* monoclinic HfO2 [P21/c], Te on O's site, charge -1, spin 1/2, on the O site with 3 Hf at a mean 2.08 Å, about C1 symmetry, nucleus: Hf with 6 O at 2.10 to 2.24 Å and 1 Te at 2.58 Å, with the most spin: PBEsol on HSE06 geometries (remark: hardly checked against measurements for such a metal; the orbital term is left out, and may be large; the isotropic part lacks core polarization) A_iso(¹⁷⁷Hf) -5.83 MHz, ¹⁷⁷Hf anisotropic hyperfine parameter b (A∥ = a + 2b) -6.51 MHz